DFT-r2SCAN gives Cu$_{2}$SiSe$_{3}$ (space group Imm2) a N(E$_{F}$) of 0.054 per eV per atom.
DFT-r2SCAN gives TiRu$_{4}$Sn$_{3}$ (space group I4/mmm) a N(E$_{F}$) of 0.13 per eV per atom.
DFT-r2SCAN gives VCo$_{6}$Si (space group P4/mmm) a N(E$_{F}$) of 0.96 per eV per atom.
DFT-r2SCAN gives Ag4GaAl (space group P-1) a N(E$_{F}$) of 0.25 per eV per atom.
DFT-r2SCAN gives Sc$_{2}$Cu$_{2}$Ga$_{3}$ (space group Cmcm) a N(E$_{F}$) of 0.50 per eV per atom.
DFT-r2SCAN gives Ta$_{3}$NbMo$_{8}$ (space group Immm) a N(E$_{F}$) of 0.41 per eV per atom.
DFT-r2SCAN predicts that Hf3Ni2Ru (space group P4/mmm) has a N(E$_{F}$) of 0.64 per eV per atom.
DFT-r2SCAN predicts that Sr5Rh2Ag (space group I4/mcm) has a N(E$_{F}$) of 0.66 per eV per atom.